Computed values

Ru(0001)-(2×2) with 0.25 ML of O in hcp sites, surface Ru atom (bonded to H, O and 9 Ru, and to Si of the adsorbate; 1.0 Å below the adsorbate-free surface's top heavy atom; one of 2 alike) beside reacted SiH4 (split into SiH2 (on Ru) and 2 × H (on Ru)), coverage 0.99 per nm²
functional: r2SCAN on r2SCAN+rVV10 geometries
remark: other products may be lower
Q$_{Bader}$ of Ru (ground state): 0.01 e
final-state partial charge on Ru from Bader analysis, including the charge of the core hole: -0.27 e